Na₃PoTe₂ (space group Cmcm) / r²SCAN+rVV10, from the optical spectrum / Drude plasma energy ħω_p: 5.18 eV
Cd(NO₃)Cl (space group P2₁) / r²SCAN+rVV10 / V/N: 15 A^3/atom
Ac₂ZnO₄ (space group P4/nmm) / r²SCAN / splitting between the top two valence bands at the VBM: 0.00 eV / smallest splitting between the lowest and next conduction bands near the conduction band minimum: 0.49 eV / minimum VB1–VB2 splitting over states near the VBM: 0.00 eV
ErZn₂Ga₂ (space group I4/mmm) / r²SCAN (remark: 4f moments left out) / net magnetization: 0.0 μB per atom
Zr2InC MAX phase (space group P63/mmc), wavelength: 633, thickness: 10 / PBE, for the best-conducting or the mean polarisation / lowest plasmon energy (best-conducting or mean polarization): 14.90 eV
Ba₃Pd₂Bi₂S (space group P6₃/mmc) / r²SCAN / middle plasma frequency divided by the lowest: 13.9
Cu₂BeF₆ (space group Pnma) / PBEsol / ρ: 3.93 g/cm^3
TaSiAs (space group P4/nmm) / r²SCAN / net magnetization: 0.0 μB per atom
LuReB₂ (space group Pnma) / r²SCAN / V/N: 12 A^3/atom
LiNi₃O₄ (space group Pm3̄m) / derived from r²SCAN+U and from harmonic phonons (PBEsol) / volumetric heat capacity at 298 K (PBEsol, harmonic approximation): 3.97 MJ/(m³·K)
Sr₂CdAs₂ (space group Cmc2₁) / r²SCAN / electron effective mass in the lightest direction: 0.13 m_e / electron effective mass in the heaviest direction: 0.17 m_e / conduction-band density of states effective mass: 0.14 m_e / splitting between the lowest and next conduction bands at the conduction band minimum: 0.96 eV / smallest splitting between the lowest and next conduction bands near the conduction band minimum: 0.85 eV / lowest hole effective mass in any crystal direction: 0.22 m_e
RbNa2Bi (space group Pmmn) / r²SCAN with spin-orbit coupling / E_inv (r2SCAN, negative for inverted bands): -0.03 eV